Simulation summary

AM05 gives a (0001)-oriented SnAgCl$_3$ surface (R-3, No. 148) (slab thickness = 12.0 Å) a conduction band minimum below the vacuum level of 3.78 eV.
PBEsol gives the (11-20) surface of CsKCd2P2 (P-3m1) (6.6 Å film) a conduction band minimum below the vacuum level of 3.15 eV.